{"formula": "free-standing (101) slab of polar orthorhombic (Pca21) HfO2 with 8 cation layers", "case": "polar axis c, with 3 HF taken up on each face per 36 Å² cell", "xc": "r2SCAN+rVV10", "remark": "not checked against measurements; it may have no barrier to the lower form; only metastable", "polar displacement ratio u_mid/u_bulk (mid-film component along u_bulk) [%]": 55, "mid-film cation–anion polar displacement (in-plane magnitude) [angstrom]": 0.168, "u_cation − u_anion at the slab center, projected on the normal pointing to the positive face [angstrom]": 0.056}
{"formula": "free-standing (110) slab of polar orthorhombic (Pca21) Hf0.5Zr0.5O2 with 8 cation layers", "case": "polar axis c, Hf and Zr in alternate planes, 1×2 cell, bare", "xc": "r2SCAN+rVV10", "remark": "not checked against measurements", "polar displacement ratio u_mid/u_bulk (mid-film component along u_bulk) [%]": 97, "mid-film cation–anion polar displacement (in-plane magnitude) [angstrom]": 0.281, "absolute value of the out-of-plane polar displacement u_OOP (cations relative to anions, slab centre) [angstrom]": 0.000}
{"formula": "free-standing (111) slab of polar orthorhombic (Pca21) ZrO2 with 5 cation layers", "case": "polar axis c, with 2 H2O taken up on each face and 1 × (H⁺ taken off on the positive face and H⁺ added on the negative face) per 46 Å² cell", "xc": "r2SCAN+rVV10", "remark": "not checked against measurements", "polar displacement ratio u_mid/u_bulk (mid-film component along u_bulk) [%]": 105, "mid-film cation–anion polar displacement (in-plane magnitude) [angstrom]": 0.242, "u_cation − u_anion at the slab center, projected on the normal pointing to the positive face [angstrom]": 0.182}
{"formula": "7-cation-layer free-standing (11-20) slab of hexagonal wurtzite AlN (P63mc)", "case": "bare", "xc": "r2SCAN+rVV10", "remark": "not checked against measurements", "polar displacement ratio u_mid/u_bulk (mid-film component along u_bulk) [%]": 102, "mid-film cation–anion polar displacement (in-plane magnitude) [angstrom]": 0.598, "absolute value of the out-of-plane polar displacement u_OOP (cations relative to anions, slab centre) [angstrom]": 0.000}
{"formula": "3-cation-layer free-standing (10-10) slab of hexagonal wurtzite ZnO (P63mc)", "case": "bare", "xc": "r2SCAN+rVV10", "remark": "not checked against measurements", "polar displacement ratio u_mid/u_bulk (mid-film component along u_bulk) [%]": 110, "mid-film cation–anion polar displacement (in-plane magnitude) [angstrom]": 0.685, "absolute value of the out-of-plane polar displacement u_OOP (cations relative to anions, slab centre) [angstrom]": 0.000}
{"formula": "3-cation-layer free-standing (0001) slab of hexagonal wurtzite GaN (P63mc)", "case": "2×2 cell, with 3 × (OH⁻ added on the positive face and H⁺ added on the negative face) per 35 Å² cell", "xc": "r2SCAN+rVV10", "remark": "not checked against measurements", "polar displacement ratio u_mid/u_bulk (mid-film component along u_bulk) [%]": 101, "mid-film cation–anion polar displacement (in-plane magnitude) [angstrom]": 0.004, "u_cation − u_anion at the slab center, projected on the normal pointing to the positive face [angstrom]": 0.644}